| Formula | Space group | Case | Functional | Remark | Isotropic ²⁹Si hyperfine coupling a [MHz] | Axial ²⁹Si hyperfine coupling b (A∥ = a + 2b) [MHz] |
|---|---|---|---|---|---|---|
| 4H-SiC | - | Cl atom occupying a C lattice site paired with a Sc atom occupying a Si lattice site (Cl_C–Sc_Si), 4H polytype, charge +1, spin 1/2, on the quasi-cubic site of C and the quasi-cubic site of Si, about Cs symmetry, nucleus: Si with 4 C at 1.89 to 1.90 Å and 1 Si at 2.61 Å, 2.61 Å from the atom with the most spin, mean of 2 alike | DD-PBE0 on HSE06 geometries | the isotropic part lacks core polarization | -15.8 | -1.79 |
| diamond cubic Si | Fd-3m | Se on Si's site next to Sn on Si's site, charge +1, spin 1/2, about C3v symmetry, nucleus: Si with 4 Si at 2.36 Å, 5.81 Å from the atom with the most spin, mean of 6 alike | hybrid DFT (HSE06) | probably depends on the cell's size; the isotropic part lacks core polarization | -16.2 | -0.50 |